Simulation summary

When Mg$_2$Ag$_2$SeO$_6$(001) surface (C2/m) (outermost layer a half-occupied layer of Ag, subsurface 3 O) is calculated with DFT-r2SCAN, the surface formation energy is 1.0 J m-2. We ran r2SCAN+rVV10 on Rb$_2$SbBr$_6$(110) surface (Fm-3m) (outermost layer a half-occupied layer of Br, subsurface Rb$_2$SbBr$_2$) and found that its surface formation energy is 0.2 J m-2. We ran DFT-r2SCAN on MAX-phase GaNb$_2$C(10-11) surface (outermost layer a half-occupied layer of C, subsurface Ga) and found that its surface formation energy is 2.2 J m-2. We ran DFT-r2SCAN on CrScLa$_2$S$_6$(001) surface (P2$_1$/c) (outermost layer a half-occupied layer of La$_2$S$_2$, subsurface 2 S, ScCr, 2 S and La$_2$S$_2$) and found that its surface formation energy is 1.1 J m-2. We ran DFT-r2SCAN on the (102) surface of bandylite (CuBO$_4$H$_4$Cl) (outermost layer Cl (out of Cu$_2$O$_2$H$_2$Cl$_2$), subsurface H (out of OH), O (out of BO), a half-occupied layer of H, a half-occupied layer of H, O, B (out of BO), O (out of OH), Cu$_2$O$_2$H$_2$Cl (out of Cu$_2$O$_2$H$_2$Cl$_2$) and OH) and found that its surface formation energy is 0.3 J m-2. When Co$_4$MgTb(100) surface (F-43m) (outermost layer a half-occupied layer of Mg, subsurface 2 Co) is calculated with DFT-r2SCAN, the surface formation energy is 1.8 J m-2. When the (001) surface of CaV2O4 (Fddd) (ending in half a plane of Ca over 2 O) is calculated with r2SCAN+U, the surface formation energy is 1.0 J m-2. We ran DFT-r2SCAN on the (10-10) surface of Nd3MnAlS7 (P63) (ending in half a plane of Mn over 2 S) and found that its surface formation energy is 0.8 J m-2. When the (110) surface of GdTe (Fm-3m) (ending in half a plane of GdTe over GdTe) is calculated with r2SCAN+rVV10, the surface formation energy is 1.1 J m-2. We ran DFT-r2SCAN on the (011) surface of Sc3GeS2 (Immm) (ending in half a plane of Sc over S, Sc and Ge) and found that its surface formation energy is 1.3 J m-2. When tetragonal MoSrO$_4$(001) surface (outermost layer 2 O, subsurface SrMo) is calculated with DFT-r2SCAN, the surface formation energy is 0.5 J m-2. When ordered In$_{0.75}$Al$_{0.25}$Sb(001) surface (I-42m) (outermost layer a half-occupied layer of In, subsurface 2 Sb) is calculated with r2SCAN+rVV10, the surface formation energy is 0.7 J m-2. We ran r2SCAN+rVV10 on the (001) surface of PtBi2 (Pbca) (ending in Bi over Pt) and found that its surface formation energy is 0.8 J m-2. We ran DFT-r2SCAN on Fe$_2$Sr$_2$OSe$_2$F$_2$(101) surface (I4/mmm) (outermost layer a half-occupied layer of Fe, subsurface Se) and found that its surface formation energy is 0.7 J m-2. When CuPd$_2$Mg(111) surface (Fm-3m) (outermost layer a half-occupied layer of Mg, subsurface Pd) is calculated with DFT-r2SCAN, the surface formation energy is 1.7 J m-2. We ran DFT-r2SCAN on Ti$_5$N$_2$(001) surface (C2/c) (outermost layer Ti, subsurface Ti and N) and found that its surface formation energy is 2.6 J m-2. We ran DFT-r2SCAN on the (010) surface of Ca2MnGaO5 (Ima2) (ending in half a plane of O over O) and found that its surface formation energy is 1.2 J m-2. We ran DFT-r2SCAN on Cd$_2$BiAg$_3$O$_6$(010) surface (C2/m) (outermost layer Cd, subsurface AgO$_2$) and found that its surface formation energy is 0.6 J m-2. We ran DFT-r2SCAN on Mn$_6$YGe$_6$(10-11) surface (P6/mmm) (outermost layer 2 Ge, subsurface 3 Mn) and found that its surface formation energy is 1.4 J m-2. When the (010) surface of BaRu2Ge2 (Fddd) (ending in Ge over BaRu2) is calculated with DFT-r2SCAN, the surface formation energy is 1.6 J m-2. When the (10-10) surface of PrPdSn (P-62m) (ending in Pr over Pd) is calculated with DFT-r2SCAN, the surface formation energy is 1.2 J m-2. We ran DFT-r2SCAN on AlNi$_2$Nd$_2$(101) surface (Immm) (outermost layer a half-occupied layer of Al, subsurface Nd) and found that its surface formation energy is 1.4 J m-2. When the (011) surface of CsBi2Br7 (P-1) (ending in 2 Br over CsBr) is calculated with r2SCAN+rVV10, the surface formation energy is 0.2 J m-2. We ran DFT-r2SCAN on the (11-20) surface of MnCN2 (R-3m) (ending in MnCN2 over MnCN2) and found that its surface formation energy is 0.6 J m-2. We ran r2SCAN+rVV10 on CrCuP$_2$Se$_6$(001) surface (C2) (outermost layer 3 Se, subsurface P) and found that its surface formation energy is 0.1 J m-2. When AlB2-type CrB$_2$(0001) surface (P6/mmm) (outermost layer a half-occupied layer of Cr, subsurface 2 B) is calculated with DFT-r2SCAN, the surface formation energy is 2.8 J m-2. We ran DFT-r2SCAN on Sc$_3$YO(100) surface (P2$_1$/c) (outermost layer Y, subsurface Sc) and found that its surface formation energy is 1.2 J m-2. We ran DFT-r2SCAN on orthorhombic BaGeO$_3$(011) surface (outermost layer BaO, subsurface O) and found that its surface formation energy is 0.8 J m-2. We ran DFT-r2SCAN on VZnSF$_5$(010) surface (P-1) (outermost layer a half-occupied layer of V, subsurface 3 F) and found that its surface formation energy is 0.4 J m-2. When AuYCaTe$_3$(001) surface (P2$_1$/m) (outermost layer 2 Te, subsurface Y) is calculated with r2SCAN+rVV10, the surface formation energy is 0.4 J m-2. We ran r2SCAN+U on CrCaSrF$_7$(100) surface (Pnma) (outermost layer F, subsurface CaF$_4$) and found that its surface formation energy is 0.7 J m-2. When CsSCN(010) surface (Pnma) (outermost layer CsSCN, subsurface CsSCN) is calculated with r2SCAN+rVV10, the surface formation energy is 0.2 J m-2.